Calculated properties

compound & case & theory & remark & transition-state energy (relative to the separated reactants) [eV] & activation barrier (from the adsorbed state) [eV] & shift of the transition-state energy by the inhibitor (inhibited less uninhibited surface, each at its best site) [eV] \\
\hline
W (110), bare & reaction Hf(NMe2)4 → Hf(NMe2)3* + NMe2* (Hf(NMe2)4 = tetrakis(dimethylamido)hafnium) at a full inhibitor layer of CF3C2H4SH (bound by CF3C2H4SH → C3H4SF3* + ½ H2; 6.1 per nm²), less one molecule per cell,, 1.48 nm² of surface per supercell & optB88-vdW//r2SCAN+rVV10 & not checked against measurements; a surface atom is drawn up, over an unknown barrier; from a constrained structure, not a true saddle; the reference layer relaxed to a lower form & 4.11 & 4.93 & 7.07 \\